Calculated properties

- galena (lead sulfide) in No. 225, (110) face, d_slab = 18.8 Å: PW91 (remark: doubtful: the gap is so narrow that the bands may be crossed or inverted) calculated band-gap energy 0.13 eV; vs lab value: bulk PbS (NaCl type, Fm-3m): band gap 0.42 eV
- antimony (Sb), (0001) slab, thickness ≈ 11 Å, As substituted for the outermost Sb: hybrid DFT (HSE06) calculated band-gap energy 0.00 eV